Simulation summary

LuAl<sub>2</sub>GaN<sub>4</sub> (space group Pmm2)
functional: r2SCAN
remark: without LO-TO splitting
highest zone-center phonon frequency: 718 cm-1